Computed values

* gaseous GeH(OH)3, name: trihydroxygermane: ωB97M-V//ωB97X-D3(BJ) O 2p contribution to the orbital from which the electron is removed in vertical ionisation 86 %, H 1s contribution to the orbital from which the electron is removed in vertical ionisation 12 %, r_rms (ionized orbital, vertical ionization) 1.8 Å
* gaseous mmp, name: 1-methoxy-2-methyl-2-propoxyl radical: ωB97M-V//ωB97X-D3(BJ) O 2p contribution to the orbital from which the electron is removed in vertical ionisation 79 %, C 2p contribution to the orbital from which the electron is removed in vertical ionisation 14 %, r_rms (ionized orbital, vertical ionization) 1.5 Å
* gaseous ScCl2(OEt), name: dichloro(ethoxo)scandium: ωB97M-V//ωB97X-D3(BJ) O 2p contribution to the orbital from which the electron is removed in vertical ionisation 56 %, Cl 3p contribution to the orbital from which the electron is removed in vertical ionisation 18 %, H 1s contribution to the orbital from which the electron is removed in vertical ionisation 14 %, C 2p contribution to the orbital from which the electron is removed in vertical ionisation 9 %, r_rms (ionized orbital, vertical ionization) 2.0 Å
* gaseous H2O, name: water: ωB97M-V//ωB97X-D3(BJ) O 2p contribution to the orbital from which the electron is removed in vertical ionisation 99 %, r_rms (ionized orbital, vertical ionization) 0.8 Å